r2SCAN+rVV10 gives an F atom (bonded to 2 Al of the surface) of reacted F2 (split into 2 × F (on Al)) on pristine AlN (10-10) facet (1.08 nm⁻² coverage) (remark: other products may be lower) a shortest bond length F-Al (to the surface) of 1.79 Å, a longest bond length F-Al (to the surface) of 1.80 Å and a height above the adsorbate-free surface's top heavy atom of -0.2 Å.